First-principles data

the reaction cyclo[CH2CH2CH2CH2CH2]* → cyclo[CH2CH2CH2CH2CH]* + H* on Al-terminated γ-TiAl(110) was studied in harmonic transition-state theory on r²SCAN+rVV10//rev-vdW-DF2 (remark: the same calculation in rev-vdW-DF2 missed its lab check on barriers; the slab's lower magnetic state isn't used), where its log10(k1/s⁻¹), forward step, T = 200 °C equals -1.9, its log10(k1/s⁻¹), forward step, T = 300 °C equals 0.5, its log10(k1/s⁻¹), forward step, T = 400 °C equals 2.2, its log10 of the reverse rate coefficient in s⁻¹ per surface site at 300 °C, for unit coverages of the reacting species equals 2.4 and its log10 γ at 300 °C, γ = reaction probability per gas-surface collision equals -12.3.

splitting of adsorbed CH into adsorbed carbon and adsorbed H on Si-terminated NiSi2(111) was studied in harmonic transition-state theory on rev-vdW-DF2 (remark: this method missed its lab check on barriers), where its log10(k1/s⁻¹), forward step, T = 200 °C equals -3.6, its log10(k1/s⁻¹), forward step, T = 300 °C equals -0.7, its log10(k1/s⁻¹), forward step, T = 400 °C equals 1.5 and its log10 of the reverse rate coefficient in s⁻¹ per surface site at 300 °C, for unit coverages of the reacting species equals 7.5.

Within harmonic transition-state theory on rev-vdW-DF2, the surface step CH3* + O* → CH2* + OH* on the (211) face of iridium (remark: this method missed its lab check on barriers) is found to have a log10 of the forward reaction rate per site in s⁻¹ at unit coverages and 200 °C of -1.5, a log10 of the forward reaction rate per site in s⁻¹ at unit coverages and 300 °C of 1.1, a log10 of the forward reaction rate per site in s⁻¹ at unit coverages and 400 °C of 3.0 and a log10 of the reverse rate coefficient in s⁻¹ per surface site at 300 °C, for unit coverages of the reacting species of 0.0.

the reaction Rh(CH2CHCH2)3* + H* → Rh(CH2CHCH2)2* + CH3CHCH2* on Rh(111) precovered with 5.1 H per nm² (1.57 nm² cell) was studied in harmonic transition-state theory on RPBE//rev-vdW-DF2 (remark: a lower path, on which other bonds change too, may exist; only an estimate, as no saddle converged; may be too fast, as any rise to the separated fragments isn't counted), where its log10 of the forward reaction rate per site in s⁻¹ at unit coverages and 200 °C equals 8.5, its log10 of the forward reaction rate per site in s⁻¹ at unit coverages and 300 °C equals 9.2 and its log10 of the forward reaction rate per site in s⁻¹ at unit coverages and 400 °C equals 9.8.

Within harmonic transition-state theory on optB88-vdW//rev-vdW-DF2, the reaction AlI* → Al* + I* on Al-terminated Al3Ta(110) (remark: the same calculation in rev-vdW-DF2 missed its lab check on barriers; the surface itself rearranges; the saddle has no imaginary mode on a rigid slab) is found to have a log10(k1/s⁻¹), forward step, T = 200 °C of 11.4, a log10(k1/s⁻¹), forward step, T = 300 °C of 11.6 and a log10(k1/s⁻¹), forward step, T = 400 °C of 11.8.

Within harmonic transition-state theory on RPBE//rev-vdW-DF2, HI(ads) → H(ads) + I(ads) on Mo(110) with 6.2 I atoms per nm² preadsorbed (1.12 nm² cell) (remark: the reactant is unbound in this method, so this means little) is found to have a log10(k1/s⁻¹), forward step, T = 200 °C of 12.2, a log10(k1/s⁻¹), forward step, T = 300 °C of 12.4 and a log10(k1/s⁻¹), forward step, T = 400 °C of 12.5.

Within harmonic transition-state theory on rev-vdW-DF2, CH3C* → CH2C* + H* on the Si-terminated TaSi2(10-12) surface (remark: this method missed its lab check on barriers) is found to have a log10(k1/s⁻¹), forward step, T = 200 °C of 5.4, a log10(k1/s⁻¹), forward step, T = 300 °C of 6.7, a log10(k1/s⁻¹), forward step, T = 400 °C of 7.7 and a log10 of the reverse rate coefficient in s⁻¹ per surface site at 300 °C, for unit coverages of the reacting species of 7.0.

Within harmonic transition-state theory on optB88-vdW//rev-vdW-DF2, the decomposition of chemisorbed or physisorbed CH3CHC to surface-bound CH2CHC and H on N/Ti-terminated TiN(100) (remark: the same calculation in rev-vdW-DF2 missed its lab check on barriers) is found to have a log10(k1/s⁻¹), forward step, T = 200 °C of 0.1, a log10(k1/s⁻¹), forward step, T = 300 °C of 2.2, a log10(k1/s⁻¹), forward step, T = 400 °C of 3.7 and a log10 of the reverse rate coefficient in s⁻¹ per surface site at 300 °C, for unit coverages of the reacting species of 8.5.